TiCu5Zn4 in P4/mmm by DFT (r2SCAN) => mean Bader basin volume (Ti) 11.1 Å³, mean Bader basin volume (Cu) 13.6 Å³, mean Bader basin volume (Zn) 12.3 Å³
YCu2In in P6_3/mmc by DFT (r2SCAN) => mean Bader basin volume (Y) 15.5 Å³, mean Bader basin volume (Cu) 17.8 Å³, mean Bader basin volume (In) 23.1 Å³
quaternary Heusler MnCoNiSn by DFT (r2SCAN) => mean Bader basin volume (Mn) 11.4 Å³, mean Bader basin volume (Co) 13.1 Å³, mean Bader basin volume (Ni) 13.5 Å³, mean Bader basin volume (Sn) 17.1 Å³
Na2CuBr4 in C2/m by r2SCAN+U+rVV10 => mean Bader basin volume (Na) 9.3 Å³, mean Bader basin volume (Cu) 12.8 Å³, mean Bader basin volume (Br) 38.6 Å³
Ra2ZnN2 in I4/mmm by DFT (r2SCAN) => mean Bader basin volume (Ra) 30.8 Å³, mean Bader basin volume (Zn) 21.0 Å³, mean Bader basin volume (N) 19.7 Å³
FeTi(PO4)2 in P2_1/m by r2SCAN+U => mean Bader basin volume (Fe) 10.1 Å³, mean Bader basin volume (Ti) 7.2 Å³, mean Bader basin volume (P) 2.8 Å³, mean Bader basin volume (O) 15.0 Å³
ZrZnAl4 in Cmmm by DFT (r2SCAN) => mean Bader basin volume (Zr) 16.1 Å³, mean Bader basin volume (Zn) 17.2 Å³, mean Bader basin volume (Al) 16.7 Å³
Ti3CoIr2 in Cmmm by DFT (r2SCAN) => mean Bader basin volume (Ti) 9.2 Å³, mean Bader basin volume (Co) 15.3 Å³, mean Bader basin volume (Ir) 21.7 Å³
Mg3Rh2CuIn3 in P-62m by DFT (r2SCAN) => mean Bader basin volume (Mg) 6.1 Å³, mean Bader basin volume (Rh) 27.4 Å³, mean Bader basin volume (Cu) 18.0 Å³, mean Bader basin volume (In) 22.9 Å³
Cs2ZrSb2 in Ibam by r2SCAN+rVV10 => mean Bader basin volume (Cs) 44.6 Å³, mean Bader basin volume (Zr) 19.0 Å³, mean Bader basin volume (Sb) 61.1 Å³
IrPtGe in F-43m by DFT (r2SCAN) => mean Bader basin volume (Ir) 18.8 Å³, mean Bader basin volume (Pt) 18.8 Å³, mean Bader basin volume (Ge) 10.4 Å³
MgGeP in P-3m1 by DFT (r2SCAN) => mean Bader basin volume (Mg) 6.6 Å³, mean Bader basin volume (Ge) 23.2 Å³, mean Bader basin volume (P) 37.8 Å³
NaGaSiO4 in P6_3 by DFT (r2SCAN) => mean Bader basin volume (Na) 9.0 Å³, mean Bader basin volume (Ga) 8.7 Å³, mean Bader basin volume (Si) 2.8 Å³, mean Bader basin volume (O) 17.5 Å³
Rb3K3PbI8 in R-3m by r2SCAN+rVV10 => mean Bader basin volume (Rb) 30.3 Å³, mean Bader basin volume (K) 23.1 Å³, mean Bader basin volume (Pb) 27.4 Å³, mean Bader basin volume (I) 59.7 Å³
La4Co3Ge8 in Pmm2 by DFT (r2SCAN) => mean Bader basin volume (La) 21.8 Å³, mean Bader basin volume (Co) 14.4 Å³, mean Bader basin volume (Ge) 22.1 Å³
LaMg2Ni9 in R-3m by DFT (r2SCAN) => mean Bader basin volume (La) 18.6 Å³, mean Bader basin volume (Mg) 5.8 Å³, mean Bader basin volume (Ni) 14.5 Å³
SrAgZnGa2 in I-4m2 by DFT (r2SCAN) => mean Bader basin volume (Sr) 19.4 Å³, mean Bader basin volume (Ag) 23.2 Å³, mean Bader basin volume (Zn) 19.0 Å³, mean Bader basin volume (Ga) 21.8 Å³
Y3Mg3RhAl2 in P-62m by DFT (r2SCAN) => mean Bader basin volume (Y) 18.4 Å³, mean Bader basin volume (Mg) 8.1 Å³, mean Bader basin volume (Rh) 44.8 Å³, mean Bader basin volume (Al) 40.6 Å³
RbPuVF6 in Imma by r2SCAN+U => mean Bader basin volume (Rb) 27.0 Å³, mean Bader basin volume (Pu) 18.1 Å³, mean Bader basin volume (V) 11.3 Å³, mean Bader basin volume (F) 15.3 Å³
CaNi2(PO4)2 in R-3 by r2SCAN+U => mean Bader basin volume (Ca) 13.1 Å³, mean Bader basin volume (Ni) 8.2 Å³, mean Bader basin volume (P) 2.8 Å³, mean Bader basin volume (O) 12.9 Å³
BaPt3AuGa in P-6m2 by DFT (r2SCAN) => mean Bader basin volume (Ba) 23.7 Å³, mean Bader basin volume (Pt) 21.3 Å³, mean Bader basin volume (Au) 18.9 Å³, mean Bader basin volume (Ga) 13.1 Å³
LaRu2Al2B in P4/mmm by DFT (r2SCAN) => mean Bader basin volume (La) 21.9 Å³, mean Bader basin volume (Ru) 22.5 Å³, mean Bader basin volume (Al) 12.4 Å³, mean Bader basin volume (B) 9.1 Å³
La2Au5Ge3 in Ibam by DFT (r2SCAN) => mean Bader basin volume (La) 22.4 Å³, mean Bader basin volume (Au) 23.1 Å³, mean Bader basin volume (Ge) 17.5 Å³
Mg6AuIn in P-6m2 by DFT (r2SCAN) => mean Bader basin volume (Mg) 8.8 Å³, mean Bader basin volume (Au) 55.1 Å³, mean Bader basin volume (In) 55.3 Å³